1. hydrogenated amorphous SiC with 42 atomic percent hydrogen (simulated as Si$_{40}$C$_{44}$H$_{60}$), reaction Si-H + HBr → Si-Br + H2 of one molecule with one Si-H bond, for one reaction site picked to give a low-energy transition state, where H bonded to 1 Si is displaced from Si bonded to 1 H and 3 C, breaking a 1.5 Å bond: PBE0-D3(BJ) on r²SCAN+rVV10 geometries (remark: not checked against measurements; the glass is a bond-switching model) relative energy ΔE of the reactant complex (free gas + empty glass = 0) -0.36 eV
2. a-GeSe, reaction Ge-Se + NH3 → Ge-NH2 + H-Se of one molecule with one Ge-Se bond, scissile bond of 2.51 Å chosen to give a low-energy product, attacked Ge center 3-fold coordinated by Se, departing Se 2-fold by Ge with a bond angle of 101°: r²SCAN on r²SCAN+rVV10 geometries (remark: not checked against measurements; a learned potential made the glass) relative energy ΔE of the reactant complex (free gas + empty glass = 0) 0.39 eV